Calculated properties

According to SevenNet-0 (machine-learned potential), Y4Al3FeI4 (Cm) (remark: doubtful: it includes the strain energy of another functional's geometry) has an energy of mixing from YAlI and YFeI in the P-3m1 structure of -6.198 meV/atom.